First-principles data

r²SCAN+rVV10 predicts that ZrIBr (P21/m) has a hole density-of-states effective mass of 1.3 mₑ, a valence-band effective DOS at 300 K of 3.9e+19 cm⁻³ and an energy separation ΔE to the next valence band of 0.54 eV.
r²SCAN+rVV10 predicts that Gd[B(OH)4](SO4)·2H2O (P21/m) has a hole density-of-states effective mass of 10 mₑ, a valence-band effective DOS at 300 K of 8.1e+20 cm⁻³, a ΔE to next VB (same spin) of 0.00 eV and a splitting between the highest spin-up and highest spin-down valence states of 0.02 eV.
r²SCAN+U+rVV10 predicts that Mn2BrCl3 (C2/m) has a hole density-of-states effective mass of 3.6 mₑ, a valence-band effective DOS at 300 K of 1.7e+20 cm⁻³ and a ΔE to next VB (same spin) of 0.07 eV.
r²SCAN+rVV10 gives IrInH6 (C2) a hole density-of-states effective mass of 0.72 mₑ, a valence-band effective DOS at 300 K of 1.5e+19 cm⁻³ and an energy separation ΔE to the next valence band of 0.19 eV.
r²SCAN+U+rVV10 gives LiFe3Cl8 (C2/m) a hole density-of-states effective mass of 6.1 mₑ, a valence-band effective DOS at 300 K of 3.8e+20 cm⁻³ and a ΔE to next VB (same spin) of 0.12 eV.
r²SCAN+rVV10 predicts that Cu3(SeO3)2I2 (C2/m) has a hole density-of-states effective mass of 2.6 mₑ, a valence-band effective DOS at 300 K of 1.1e+20 cm⁻³ and a ΔE to next VB (same spin) of 0.02 eV.
r²SCAN+rVV10 gives C5H8NO4Tl (P21) a hole density-of-states effective mass of 5.6 mₑ, a valence-band effective DOS at 300 K of 3.4e+20 cm⁻³ and an energy separation ΔE to the next valence band of 0.00 eV.
r²SCAN+rVV10 predicts that LiC5H3O4N2·H2O (P1) has a hole density-of-states effective mass of 13 mₑ, a valence-band effective DOS at 300 K of 1.1e+21 cm⁻³ and an energy separation ΔE to the next valence band of 0.28 eV.
r²SCAN+rVV10 gives C4H3Cl4O4Rb (P-1) a hole density-of-states effective mass of 8.7 mₑ, a valence-band effective DOS at 300 K of 6.5e+20 cm⁻³ and an energy separation ΔE to the next valence band of 0.00 eV.
r²SCAN+rVV10 gives LiZnI3 (P-1) a hole density-of-states effective mass of 2.2 mₑ, a valence-band effective DOS at 300 K of 8e+19 cm⁻³ and an energy separation ΔE to the next valence band of 0.19 eV.
r²SCAN+rVV10 gives C15H10KNO5 (P21) a hole density-of-states effective mass of 6.7 mₑ, a valence-band effective DOS at 300 K of 4.4e+20 cm⁻³ and an energy separation ΔE to the next valence band of 0.01 eV.
r²SCAN+rVV10 gives C2H9Ag2N2S3Sb (Pc) a hole density-of-states effective mass of 9.0 mₑ, a valence-band effective DOS at 300 K of 6.8e+20 cm⁻³ and an energy separation ΔE to the next valence band of 0.00 eV.
DFT-HSE06 predicts that Nb2WSe4S2 (P3m1) has a hole density-of-states effective mass of 0.70 mₑ and a valence-band effective DOS at 300 K of 1.5e+19 cm⁻³.
r²SCAN+U+rVV10 gives CrBrCl (Cm) a hole density-of-states effective mass of 8.0 mₑ, a valence-band effective DOS at 300 K of 5.7e+20 cm⁻³ and a ΔE to next VB (same spin) of 0.82 eV.
r²SCAN+rVV10 gives Ge3AsP2 (C2/m) a hole density-of-states effective mass of 1.1 mₑ, a valence-band effective DOS at 300 K of 3e+19 cm⁻³ and an energy separation ΔE to the next valence band of 0.33 eV.
r²SCAN+rVV10 predicts that AgCuBr4 (C2/c) has a hole density-of-states effective mass of 3.5 mₑ, a valence-band effective DOS at 300 K of 1.7e+20 cm⁻³ and a ΔE to next VB (same spin) of 0.01 eV.
DFT-r2SCAN predicts that Bi2ZnO4 (C2/m) has a hole density-of-states effective mass of 1.1 mₑ, a valence-band effective DOS at 300 K of 2.9e+19 cm⁻³ and an energy separation ΔE to the next valence band of 0.58 eV.
r²SCAN+rVV10 gives Y(SeH)Se (Pmn21) a hole density-of-states effective mass of 1.3 mₑ, a valence-band effective DOS at 300 K of 3.7e+19 cm⁻³ and an energy separation ΔE to the next valence band of 0.00 eV.
r²SCAN+rVV10 gives CeZrSe4 (C2/m) a hole density-of-states effective mass of 2.8 mₑ, a valence-band effective DOS at 300 K of 1.2e+20 cm⁻³ and an energy separation ΔE to the next valence band of 0.20 eV.
r²SCAN+rVV10 predicts that CsMgAsS3 (P21/m) has a hole density-of-states effective mass of 3.5 mₑ, a valence-band effective DOS at 300 K of 1.6e+20 cm⁻³ and an energy separation ΔE to the next valence band of 0.07 eV.
r²SCAN+U+rVV10 predicts that Co2Br3Cl (Pmm2) has a hole density-of-states effective mass of 3.2 mₑ, a valence-band effective DOS at 300 K of 1.4e+20 cm⁻³ and a ΔE to next VB (same spin) of 0.10 eV.
r²SCAN+rVV10 predicts that Bi2MgF12 (P-1) has a hole density-of-states effective mass of 13 mₑ, a valence-band effective DOS at 300 K of 1.1e+21 cm⁻³ and an energy separation ΔE to the next valence band of 0.00 eV.
r²SCAN+rVV10 gives CuCd3Br8 (C2/m) a hole density-of-states effective mass of 3.1 mₑ, a valence-band effective DOS at 300 K of 1.4e+20 cm⁻³ and a ΔE to next VB (same spin) of 0.04 eV.
r²SCAN+rVV10 gives VPS4 (P-1) a hole density-of-states effective mass of 7.0 mₑ, a valence-band effective DOS at 300 K of 4.6e+20 cm⁻³ and a ΔE to next VB (same spin) of 0.07 eV.
r²SCAN+rVV10 gives AgSbO(SeO3)2 (Cmcm) a hole density-of-states effective mass of 4.0 mₑ, a valence-band effective DOS at 300 K of 2e+20 cm⁻³ and an energy separation ΔE to the next valence band of 0.02 eV.
r²SCAN+rVV10 predicts that Ge3TeSe2 (Cmc21) has a hole density-of-states effective mass of 1.1 mₑ, a valence-band effective DOS at 300 K of 2.7e+19 cm⁻³ and an energy separation ΔE to the next valence band of 0.69 eV.
r²SCAN+rVV10 gives NdO(NO3) (Pcca) a hole density-of-states effective mass of 9.3 mₑ, a valence-band effective DOS at 300 K of 7.1e+20 cm⁻³ and an energy separation ΔE to the next valence band of 0.00 eV.
r²SCAN+rVV10 gives ZrS3 (zirconium trisulfide) (Cmcm) a hole density-of-states effective mass of 2.9 mₑ, a valence-band effective DOS at 300 K of 1.2e+20 cm⁻³ and an energy separation ΔE to the next valence band of 0.06 eV.
r²SCAN+rVV10 gives ScSeCl (Pmmn) a hole density-of-states effective mass of 1.4 mₑ, a valence-band effective DOS at 300 K of 4.4e+19 cm⁻³ and an energy separation ΔE to the next valence band of 0.44 eV.
r²SCAN+rVV10 gives NpSe2Br2 (C2/m) a hole density-of-states effective mass of 7.3 mₑ, a valence-band effective DOS at 300 K of 4.9e+20 cm⁻³ and a ΔE to next VB (same spin) of 0.01 eV.
r²SCAN+rVV10 gives MgPTe3 (C2/m) a hole density-of-states effective mass of 1.3 mₑ, a valence-band effective DOS at 300 K of 3.7e+19 cm⁻³ and an energy separation ΔE to the next valence band of 0.26 eV.
r²SCAN+rVV10 predicts that UGeTe4 (Cmc21) has a hole density-of-states effective mass of 6.5 mₑ, a valence-band effective DOS at 300 K of 4.1e+20 cm⁻³ and a ΔE to next VB (same spin) of 0.00 eV.